First-principles data

crystal	space group	system	method	remark	surface energy [J/m2]
(100)-oriented Cs2PtH4 surface	P42/mnm	6.1 Å thick film	HSE12s	doubtful: it includes the strain energy of another functional's geometry	0.16
(100)-oriented ordered CdSe0.5Te0.5 surface	P4/nmm	8.3 Å thick film	PET-OMat-S (machine-learned potential)	-	-0.03